| formula | space group | case | functional | average distance from each atom to its closest neighbor [angstrom] | slab thickness between the outermost nuclei [angstrom] | shortest interatomic distance d_min [angstrom] |
|---|---|---|---|---|---|---|
| CoNiSi₄(101) | P4/mmm, tetragonal | 9.2 Å slab | GGA-PBEsol | 2.287 | 7.619 | 2.261 |